Compound, Symmetry, System, Method, Remark, Result
LiCuClBr, P3m1, "(11-20) surface, 3.9 Å film", PET-MAD-S 1.6 (machine-learned potential), -, surface energy 0.15 J/m²
ordered Sn₀.₅Ge₀.₂₅Si₀.₂₅, R3m, -, PBEsol, -, bulk modulus 58 GPa
Sc2InAlN4, P2/m, "Mn substituting for Sc (site 1 of 2), under -0.5% of biaxial strain in the (001) plane (on the ordered crystal's own axes), 1 in 8", r²SCAN, doubtful: it includes the strain energy of another functional's geometry, substitution energy 3.67 eV
ordered Sn₀.₁₂₅Si₀.₈₇₅, Pm, -, PBEsol, -, lattice constant a 6.481 Å; lattice constant b 3.912 Å; lattice constant c 6.803 Å; density 3.035 g/cm³; mean distance to the nearest neighbour 2.374 Å; mean distance from Sn to its 4 nearest neighbours 2.537 Å